At the HSE06 on r²SCAN geometries level, a Zn atom (bonded to 4 O; 2.67 Å from the defect) at an O vacancy holding two H (charge 0; as two H on metals; the missing O was bonded to 1 Ga and 3 Zn; nearest metals Zn at 2.0 Å, Ga at 2.2 Å, Zn at 2.3 Å, Zn at 2.3 Å and Ga at 3.3 Å) in amorphous Ga-Zn oxide (Ga:Zn = 1:2) (remark: such values missed their lab check; a learned potential made the glass) shows a zinc-67 quadrupolar coupling C_Q of -16.7 MHz.
At the r2SCAN level, a Zn atom (bonded to 4 O; 2.55 Å from the defect) at interstitial H (charge +1; as a hydroxyl; nearest metals Zn at 2.5 Å, Zn at 2.6 Å, Zn at 2.6 Å, Zn at 2.7 Å and Zn at 2.7 Å) in amorphous Ga-Zn-O with Ga:Zn = 1:5 (remark: such values missed their lab check; a learned potential made the glass; includes a lasting rearrangement of the glass) shows a zinc-67 quadrupolar coupling C_Q of 36.9 MHz and a quadrupolar asymmetry of 0.50.
According to r2SCAN, a Zn atom (neighbours O at 1.92, 1.93, 2.05 and 2.12 Å; nearest metal Ga at 2.78 Å; 3.74 Å from the defect) at an O vacancy (charge +2; the missing O was bonded to 2 Ga and 2 Zn; nearest metals Ga at 1.9 Å, Zn at 2.4 Å, Ga at 2.4 Å, Zn at 2.5 Å and Zn at 3.6 Å) in amorphous In-Ga-Zn oxide (In:Ga:Zn = 2:1:3) (remark: such values missed their lab check; a learned potential made the glass; includes a lasting rearrangement of the glass) has a zinc-67 quadrupolar coupling C_Q of 26.6 MHz and a quadrupolar asymmetry of 0.42.
At the LAK on r²SCAN geometries level, a Zn atom (neighbours O at 1.95, 1.97 and 1.97 Å; H at 1.70 Å; nearest metal Zn at 2.66 Å; 1.7 Å from the defect) at an O vacancy with one H 2.4 Å away (charge -1; as H on metal; the missing O was bonded to 1 In and 3 Zn; the metals nearest to the vacant site are In at 1.7 Å, Zn at 1.8 Å, Zn at 2.0 Å, Zn at 2.3 Å and In at 3.3 Å) in amorphous In-Zn oxide (In:Zn = 1:3) (remark: such values missed their lab check; a learned potential made the glass; it may ionize in a larger cell; metals trap two of the electrons, and in HSE06 such forms are almost never as stable as charge +1; the sign means little, as η is near 1) shows a zinc-67 quadrupolar coupling C_Q of -14.1 MHz and a quadrupolar asymmetry of 0.88.
At the LAK on r²SCAN geometries level, a Zn atom (bonded to 4 O at 1.92 to 2.08 Å) in amorphous In-Zn-O with In:Zn = 1:5 (pristine, quenched model 3) (remark: such values missed their lab check; a learned potential made the glass) shows a zinc-67 quadrupolar coupling C_Q of 22.5 MHz.
According to HSE06 on r²SCAN geometries, a Zn atom (bonded to 4 O; 2.87 Å from the defect) at interstitial H (charge -1; as H on metal; nearest metals In at 1.8 Å, In at 2.2 Å, Ga at 2.7 Å, Zn at 2.8 Å and Ga at 2.9 Å) in amorphous In-Ga-Zn oxide (In:Ga:Zn = 2:1:2) (remark: such values missed their lab check; a learned potential made the glass; usually not the lowest form at this charge) has a zinc-67 quadrupolar coupling C_Q of 15.7 MHz.
At the LAK on r²SCAN geometries level, a Zn atom (bonded to 5 O; 3.80 Å from the defect) at interstitial H (charge +1; as a hydroxyl; nearest metals Zn at 2.5 Å, Ga at 2.5 Å, Ga at 2.6 Å, Zn at 2.6 Å and Ga at 2.7 Å) in non-crystalline In–Ga–Zn oxide with [In]:[Ga]:[Zn] = 1:4:1 (remark: such values missed their lab check; a learned potential made the glass; the sign means little, as η is near 1) shows a zinc-67 quadrupolar coupling C_Q of 10.8 MHz.
According to HSE06 on r²SCAN geometries, a Zn atom (bonded to 4 O; 3.31 Å from the defect) at an O vacancy (charge 0; the missing O was bonded to 1 Ga and 3 Zn; nearest metals Zn at 1.4 Å, Ga at 1.6 Å, Zn at 2.4 Å, Zn at 2.6 Å and Zn at 3.3 Å) in non-crystalline In–Ga–Zn oxide with [In]:[Ga]:[Zn] = 1:3:6 (remark: such values missed their lab check; a learned potential made the glass; includes a lasting rearrangement of the glass) has a zinc-67 quadrupolar coupling C_Q of 32.9 MHz.
At the r2SCAN level, a Zn atom (bonded to 4 O; 2.98 Å from the defect) at an O vacancy with one H 3.6 Å away (charge -1; as H on metal; the missing O was bonded to 2 In and 1 Zn; the metals nearest to the vacant site are In at 1.6 Å, In at 2.1 Å, In at 2.2 Å, Zn at 2.6 Å and Zn at 3.1 Å) in non-crystalline In–Ga–Zn oxide with [In]:[Ga]:[Zn] = 3:1:1 (remark: such values missed their lab check; a learned potential made the glass; it may ionize in a larger cell; metals trap two of the electrons, and in HSE06 such forms are almost never as stable as charge +1) shows a zinc-67 quadrupolar coupling C_Q of 20.8 MHz and a quadrupolar asymmetry of 0.89.
At the HSE06 on r²SCAN geometries level, a Zn atom (bonded to 4 O; 3.60 Å from the defect) at an O vacancy holding one H (charge +1; as H on metal; the missing O was bonded to 2 Ga and 1 Zn; nearest metals Zn at 1.9 Å, Ga at 2.0 Å, Ga at 3.1 Å, Zn at 3.3 Å and Zn at 3.5 Å) in amorphous Ga-Zn-O with Ga:Zn = 1:1 (remark: such values missed their lab check; a learned potential made the glass) shows a zinc-67 quadrupolar coupling C_Q of 25.7 MHz.
According to LAK on r²SCAN geometries, a Zn atom (bonded to 4 O; 2.46 Å from the defect) at interstitial H (charge -1; as a hydroxyl; nearest metals Zn at 2.5 Å, Zn at 2.6 Å, In at 2.7 Å, In at 2.8 Å and In at 2.9 Å) in amorphous In-Zn oxide (In:Zn = 2:1) (remark: such values missed their lab check; a learned potential made the glass; metals trap two of the electrons, and in HSE06 such forms are almost never as stable as charge +1; includes a lasting rearrangement of the glass) has a zinc-67 quadrupolar coupling C_Q of 19.0 MHz.
According to HSE06 on r²SCAN geometries, a Zn atom (bonded to 4 O; 3.60 Å from the defect) at an O vacancy (charge +2; the missing O was bonded to 1 In and 3 Zn; nearest metals Zn at 1.9 Å, Zn at 2.3 Å, In at 2.3 Å, Zn at 2.6 Å and Zn at 2.9 Å) in amorphous In-Zn oxide (In:Zn = 1:2) (remark: such values missed their lab check; a learned potential made the glass; the sign means little, as η is near 1) has a zinc-67 quadrupolar coupling C_Q of 22.5 MHz.